Calculations on polar Pca2₁ orthorhombic HfO2 (stress-free) with HSE06 on r2SCAN+rVV10 geometries yield a calculated band gap of 6.1 eV.
Calculations on the midpoint of the slip by 1/2[1-11] on (110) in a random bcc Mo0.917Ti0.083 alloy (without segregation) with RPBE on r2SCAN geometries (remark: not checked against measurements) yield a generalized stacking fault energy of 1439 mJ/m².